Compound; Space group; Case; Method; Remark; Result
Si on the Co site at the Σ11 (113)[11̄0] symmetric tilt grain boundary in fluorite CoSi₂; -; substituting on the most compressed Co site, one antisite atom per 0.94 nm²; DFT (r2SCAN); not checked against measurements; segregation energy from a substitutional site in bulk CoSi2 (negative if bound) 1.30 eV
a free-standing (001) film of 6 cation layers cut from polar orthorhombic (Pca21) HfO2; -; polar axis c, with 3 H2O taken up on each face and 1 × (H⁺ taken off on the positive face and H⁺ added on the negative face) per 26 Å² cell; r²SCAN on r²SCAN+rVV10 geometries; "not checked against measurements; some molecules are loosely bound and turn easily; sensitive to the arrangement of H"; vacuum level at the polarization's positive face minus that at its negative face 1.11 eV
bare Ru(0001); -; C atom (bonded to F, and to 3 Ru of the surface) of intact adsorbed CF, coverage 0.99 per nm²; PBEsol ΔSCF on r²SCAN+rVV10 geometries; not checked against measurements; core-level C 1s binding-energy shift (relative to C bonded to 4 H in gaseous CH4, after adding the adsorbate-free surface's work function) -0.58 eV
gas-phase reaction Ru2Cl4(CO)6 → Ru2Cl4(CO)5 + CO; -; -; a collision-limit estimate on CCSD(T)//PBE0-D3(BJ) with Lindemann falloff; not checked against measurements; log10 of an upper bound on the rate constant in s⁻¹ (300 °C, in 100 Pa of N2) 6.8
GaInO₄Zn; P2/m, No. 10; Ga–vacancy complex (Ga_{Zn}–V_{Zn}), Ga and Zn ordered in rows, charge 0, spin 1/2, about Cs symmetry, nucleus: In with 6 O at 2.13 to 2.24 Å, 2.22 Å from the atom with the most spin, mean of 2 alike; DD-PBE0 on HSE06 geometries; "this charge is never the stable one; the isotropic part lacks core polarization"; "isotropic ¹¹⁵In hyperfine coupling a -165 MHz; axial ¹¹⁵In hyperfine coupling b (A∥ = a + 2b) 1.19 MHz"
MoO₂Br₂(ads) → MoO₂Br(ads) + Br(ads) on Mo(110) at a C₂H₅ precoverage of 3.6 nm⁻²; -; surface cell area 1.12 nm²; rev-vdW-DF2; "the barrier may be too high, as the path starts above the reactants' lowest state; the saddle has no imaginary mode on a rigid slab; the layer rearranges into a higher form than its reference, and a lower one may exist"; "Mo-Br distance in the transition state (breaking bond) 3.31 Å; net Bader charge on the adsorbate in the transition state -2.54 e; zero-point correction to the forward barrier -0.01 eV"
α-quartz SiO2; P3221; Ir on Si's site, charge +2, spin 1/2, about C2 symmetry, nucleus: Ir with 4 O at 1.77 to 1.80 Å, part of the defect and with the most spin; hybrid DFT (HSE06); "transition-metal guests' couplings missed their lab check; much of the isotropic part may be the PAW potential's error; the PAW potential made test molecules' isotropic parts too large; the orbital term is left out, and may be large; the isotropic part lacks core polarization; in a test radical the isotropic part was over 25% off the all-electron value"; "principal ¹⁹³Ir hyperfine value (smallest in size) -71.4 MHz; principal ¹⁹³Ir hyperfine value (middle in size) -93.2 MHz; principal ¹⁹³Ir hyperfine value (largest in size) -131 MHz"
TiI₄ adsorption complex on clean W(110); -; 0.88 intact molecules per nm²; vdW-DF2; "the same calculation in r2SCAN+rVV10 missed its lab check; partly dissociated, with a bond stretched by over 18%; at best metastable, as a reacted form is lower in r2SCAN+rVV10"; adsorption energy (negative if bound) -3.08 eV
atomic H adsorbed on bare Si(100), with buckled dimers (p(2×2)); -; coverage 0.85 per nm²; rev-vdW-DF2//r²SCAN+rVV10; the same calculation in r2SCAN+rVV10 missed its lab check; "adsorption energy (negative if bound) -3.15 eV; adsorption energy (against half a free H2 molecule) -0.72 eV"
B + Re system (two neutral atoms in free space); -; lowest electronic state found, relative to the separated-atom limit; scalar-relativistic ωB97M-V; "not checked against measurements; lacks spin-orbit coupling, which matters here"; "interaction energy (1.3 Å apart) 5.665 eV; interaction energy (1.4 Å apart) 1.751 eV; interaction energy (1.5 Å apart) -0.511 eV; interaction energy (1.6 Å apart) -1.713 eV"
Si (Fd-3m) doped with 1.56 at.% substitutional C (7.7×10²⁰ cm⁻³); -; non-SOC calculation, ordered array of neutral impurities, host at its undoped r2SCAN lattice constants; DFT (r2SCAN); the same calculation in HSE06 missed its lab check; calculated change in the band gap on doping (between the host-like band edges) -0.005 eV
a-Al₂O₃ (7.2 OH/nm²); -; "tricarbonyl(cycloheptatriene)molybdenum adsorbed on a full inhibitor layer of acetic acid (bound by AcOH + OH* → C2H3O2* + H2O; 5.4 per nm²), less one molecule per cell,, 1.11 nm² supercell"; optB88-vdW//r²SCAN+rVV10; "not checked against measurements; one patch of a glass that a learned potential made; the reference layer relaxed to a lower form; the slab has a lower form"; molecular adsorption energy (negative if bound) -1.06 eV